DFT results

When intermetallic Ti2GaSn in I-4m2, No. 119 is calculated with rSCAN (remark: doubtful: it includes the strain energy of another functional's geometry), the formation energy is -0.40 eV/atom. We ran DFT-LDA on CuPN2 in I-42d, No. 122 and found that its effective mass of electrons is 0.43 m0.